Computed values

| crystal | space group | case | method | remark | result |
|---|---|---|---|---|---|
| alpha-tellurium dioxide | - | nitrogen replacing oxygen (NO) | HSE06 | an unsure finite-size correction; the host's gap may be too narrow; not checked against measurements | transition level ε(5+/2+) measured from the VBM 1.32 eV; transition level ε(5+/2+) measured down from the CBM 2.89 eV |
| carbon | Fd-3m | ruthenium substitutional (RuC) | r²SCAN with HSE06 band edges | less sure for a partly filled d or f shell; the host's gap may be too narrow | transition level ε(+/0) measured from the VBM 0.35 eV; transition level ε(+/0) measured down from the CBM 4.95 eV; transition level ε(0/-) measured from the VBM 4.97 eV; transition level ε(0/-) measured down from the CBM 0.33 eV |
| indium antimonide-I | - | hafnium replacing indium (HfIn) | HSE06 + a hydrogenic model with r²SCAN's band mass | an unsure finite-size correction; spin-orbit coupling matters here, and is left out; less sure for a partly filled d or f shell; this method missed its lab check | transition level ε(+/0) measured from the VBM 0.36 eV; transition level ε(+/0) measured down from the CBM 0.00 eV |
| IGZO | P2/m | nitrogen replacing oxygen (NO), ordered-cation cell, O site, neighbours 2 Ga + 2 Zn, d_avg = 1.99 Å, M = 2 μB (q = +1), M = 1 μB (q = 0), metastable at q = 0 | HISS | one charge is never the lowest (negative U); this method missed its lab check | transition level ε(+/0) measured from the VBM 1.27 eV; transition level ε(+/0) measured down from the CBM 2.77 eV |
| interstitial Al in amorphous MgAl2O4 | - | mean over the most stable site of each cell | DD-PBE0 on r²SCAN geometries | not checked against measurements; a learned potential made the glass; an electronic state is unsure | transition level ε(+/0) measured from the VBM 6.19 eV |
| magnesium aluminate spinel | - | carbon replacing aluminum (CAl) | r²SCAN with HSE06 band edges | the host's gap may be too narrow; this method missed its lab check | transition level ε(+/0) measured from the VBM 4.02 eV; transition level ε(+/0) measured down from the CBM 3.17 eV; transition level ε(0/-) measured from the VBM 5.07 eV; transition level ε(0/-) measured down from the CBM 2.11 eV |
| wurtzite gallium nitride | - | vacancy-hydrogen pair (V_Ga–H_i), lowest-energy configuration for each charge state | r²SCAN | the spin is unsure; not checked against measurements | transition level ε(0/-) measured from the VBM 0.87 eV; dε(0/-1)/dP, referenced to the VBM -4 meV/GPa; pressure coefficient of the depth of the (0/-1) charge transition level below the conduction band edge 39 meV/GPa |
| F_S defect in a free-standing 1T-SnS2 monolayer | - | - | rev-vdW-DF2 | depends on the cell's size; a carrier spreads over the cell; such values missed their lab check | transition level ε(+/0) measured from the VBM 1.09 eV; transition level ε(+/0) measured down from the CBM 0.39 eV; vacuum-aligned ε(+1/0) -5.85 eV |
| HfZrO4 | Cmmm | interstitial C | DD-RSH-CAM | a lower state may be missing; this method missed its lab check | transition level ε(4+/0) measured from the VBM 4.18 eV; transition level ε(4+/0) measured down from the CBM 2.27 eV; transition level ε(0/2-) measured from the VBM 4.24 eV; transition level ε(0/2-) measured down from the CBM 2.21 eV |
| monoclinic zirconia | P21/c | hydrogen interstitial defect (H_i) | DD-RSH-CAM | a lower state may be missing; this method missed its lab check | transition level ε(+/-) measured from the VBM 4.75 eV; transition level ε(+/-) measured down from the CBM 1.53 eV |
| W–S divacancy in freestanding monolayer 2H-WS2 | - | - | HSE06 | a charge is only barely stable; such values missed their lab check | transition level ε(-/2-) measured from the VBM 2.31 eV; transition level ε(-/2-) measured down from the CBM 0.05 eV; vacuum-aligned ε(-1/-2) -3.80 eV |
| rhombohedral antimony telluride | R-3m | fluorine interstitial defect (F_i) | r²SCAN+rVV10 with HSE06 band edges + a hydrogenic model with r²SCAN's band mass | an unsure finite-size correction; a lower state may be missing; spin-orbit coupling matters here, and is left out; this method missed its lab check | transition level ε(0/-) measured from the VBM 0.00 eV; transition level ε(0/-) measured down from the CBM 0.43 eV |
| interstitial Se inside the layer of free-standing Janus 2H-MoSSe monolayer | - | - | HSE06 | the same atoms are lower as another defect; such values missed their lab check | transition level ε(0/-) measured from the VBM 2.00 eV; transition level ε(0/-) measured down from the CBM 0.11 eV; vacuum-aligned ε(0/-1) -4.07 eV |
| tetragonal PbTiO3 | P4mm | Ru on Pb's site | DD-RSH-CAM | less sure for a partly filled d or f shell | transition level ε(4+/+) measured from the VBM 0.63 eV; transition level ε(4+/+) measured down from the CBM 3.25 eV; transition level ε(+/0) measured from the VBM 1.85 eV; transition level ε(+/0) measured down from the CBM 2.03 eV; transition level ε(0/-) measured from the VBM 2.46 eV; transition level ε(0/-) measured down from the CBM 1.42 eV |
| α-alumina | R-3c | nitrogen-nitrogen pair (NO–NO), lowest-energy configuration for each charge state | HSE06 | not checked against measurements | transition level ε(2+/+) measured from the VBM 2.10 eV; dε(+2/+1)/dP, referenced to the VBM -17 meV/GPa; pressure coefficient of the depth of the (+2/+1) charge transition level below the conduction band edge 68 meV/GPa |
| zirconium silicate | I41/amd | iridium replacing zirconium (IrZr) | DD-RSH-CAM | spin-orbit coupling matters here, and is left out; less sure for a partly filled d or f shell | transition level ε(-/2-) measured from the VBM 5.76 eV; transition level ε(-/2-) measured down from the CBM 2.22 eV; transition level ε(2-/3-) measured from the VBM 6.74 eV; transition level ε(2-/3-) measured down from the CBM 1.23 eV |
| Nb on Zr's site in free-standing monolayer 1T-ZrS2 | - | - | rev-vdW-DF2 | such values missed their lab check | transition level ε(-/2-) measured from the VBM 1.53 eV; transition level ε(-/2-) measured down from the CBM -0.39 eV; vacuum-aligned ε(-1/-2) -5.06 eV |
| single Zr-for-N substitution in a free-standing monolayer of beta-ZrNCl | - | - | r²SCAN+rVV10+SOC | an unsure charge correction; such values missed their lab check | transition level ε(-/2-) measured from the VBM 3.01 eV; transition level ε(-/2-) measured down from the CBM -0.81 eV; vacuum-aligned ε(-1/-2) -3.94 eV |
| ordered Ge0.25Si0.75 | P-4m2 | yttrium replacing silicon (YSi), at the 2g position of the ordered alloy, a site surrounded by 2 Si and 2 Ge atoms at 2.38 Å on average | DD-RSH-CAM | a charge may not be stable; this method missed its lab check | transition level ε(+/0) measured from the VBM 0.22 eV; transition level ε(+/0) measured down from the CBM 0.67 eV; transition level ε(0/-) measured from the VBM 0.26 eV; transition level ε(0/-) measured down from the CBM 0.64 eV |
| Y on Mo's site in free-standing monolayer 2H-MoSe2 | - | - | r²SCAN+rVV10 | such values missed their lab check | transition level ε(-/2-) measured from the VBM 1.56 eV; transition level ε(-/2-) measured down from the CBM 0.01 eV; vacuum-aligned ε(-1/-2) -4.02 eV |
| single Cu impurity atom in amorphous BN with sp² bonding | - | mean over the most stable site of each cell | DD-PBE0 on r²SCAN geometries | not checked against measurements; the glass is a bond-switching model; the guest binds to a flaw of the glass in some cells; a charge between them is left out, as it didn't stay on the guest | transition level ε(+/-) measured from the VBM 2.80 eV |
| interstitial Ni in amorphous Al2O3 | - | mean over the most stable site of each cell | HSE06 on r²SCAN geometries | not checked against measurements; a learned potential made the glass | transition level ε(2+/+) measured from the VBM 2.88 eV; transition level ε(+/0) measured from the VBM 4.33 eV; transition level ε(0/-) measured from the VBM 4.70 eV |
| ordered In0.125Al0.875N | Cm | nickel replacing indium (NiIn), atomically ordered alloy | DD-RSH-CAM | less sure for a partly filled d or f shell; this method missed its lab check | transition level ε(+/0) measured from the VBM 0.32 eV; transition level ε(+/0) measured down from the CBM 4.91 eV; transition level ε(0/-) measured from the VBM 2.37 eV; transition level ε(0/-) measured down from the CBM 2.86 eV |
| HfSiO4 | I41/amd | P on Si's site next to a vacancy of O, in its lowest form at each charge | r²SCAN | not checked against measurements | transition level ε(-/3-) measured from the VBM 4.95 eV; dε(-1/-3)/dP, referenced to the VBM 24 meV/GPa; pressure coefficient of the depth of the (-1/-3) charge transition level below the conduction band edge 1 meV/GPa |
| rutile tin dioxide | - | magnesium replacing tin (MgSn) | DD-RSH-CAM | the host's gap may be too wide | transition level ε(-/2-) measured from the VBM 2.54 eV; transition level ε(-/2-) measured down from the CBM 1.60 eV |
| S_Se defect in a free-standing 1T-ZrSe2 monolayer | - | - | r²SCAN+rVV10+SOC | such values missed their lab check | transition level ε(2+/0) measured from the VBM -0.88 eV; transition level ε(2+/0) measured down from the CBM 1.57 eV; vacuum-aligned ε(+2/0) -6.72 eV |
| cristobalite-like germanium diselenide | I-42d | phosphorus replacing selenium (PSe) | DD-RSH-CAM | this method missed its lab check | transition level ε(+/0) measured from the VBM 0.74 eV; transition level ε(+/0) measured down from the CBM 2.13 eV; transition level ε(0/-) measured from the VBM 1.38 eV; transition level ε(0/-) measured down from the CBM 1.49 eV |
| m-hafnium oxide | - | oxygen monovacancy (VO), lowest-energy configuration for each charge state | DD-r²SCAN | not checked against measurements | transition level ε(2+/+) measured from the VBM 4.03 eV; dε(+2/+1)/dP, referenced to the VBM -9 meV/GPa; pressure coefficient of the depth of the (+2/+1) charge transition level below the conduction band edge 17 meV/GPa |
| H-adatom-decorated Mn_W in isolated 1L 2H-WSe2 | - | - | r²SCAN+rVV10 | the same atoms are lower as another defect; such values missed their lab check | transition level ε(-/2-) measured from the VBM 2.35 eV; transition level ε(-/2-) measured down from the CBM -0.65 eV; vacuum-aligned ε(-1/-2) -2.99 eV |
| Zr_W point defect in suspended monolayer 2H-WTe2 | - | - | HSE06 | such values missed their lab check | transition level ε(+/0) measured from the VBM -0.10 eV; transition level ε(+/0) measured down from the CBM 1.63 eV; vacuum-aligned ε(+1/0) -5.10 eV; transition level ε(0/-) measured from the VBM 0.53 eV; transition level ε(0/-) measured down from the CBM 0.99 eV; vacuum-aligned ε(0/-1) -4.46 eV |
| single Na interstitial in low-density amorphous SiO2 | - | mean over the most stable site of each cell | PBEsol on r²SCAN geometries | not checked against measurements; the glass is a bond-switching model; charge or spin leaves the guest in some cells | transition level ε(+/0) measured from the VBM 5.14 eV |
| 4H-SiC | P63mc | O on C's site next to a vacancy of Si, on the hexagonal site of C and the quasi-cubic site of Si, net spin 1 μB at charge +1 and 2 μB at charge 0 | r²SCAN | may be a broken-symmetry spin state; this method missed its lab check | transition level ε(+/0) measured from the VBM 0.62 eV; transition level ε(+/0) measured down from the CBM 1.98 eV |